Calculations on InZn7Cu5 in Imm2, #44 with r2SCAN yield an interband contribution to ε2 at 0.5 eV of 79, an interband contribution to ε2 at 0.75 eV of 112, an interband contribution to ε2 at 1 eV of 96, an interband contribution to ε2 at 1.25 eV of 91, an interband contribution to ε2 at 1.5 eV of 59 and an interband contribution to ε2 at 2 eV of 24. With r2SCAN, we obtain for Pd2AgZn5 in I4/mmm an interband contribution to ε2 at 0.5 eV of 49, an interband contribution to ε2 at 0.75 eV of 24, an interband contribution to ε2 at 1 eV of 19, an interband contribution to ε2 at 1.25 eV of 13, an interband contribution to ε2 at 1.5 eV of 9.5 and an interband contribution to ε2 at 2 eV of 5.4.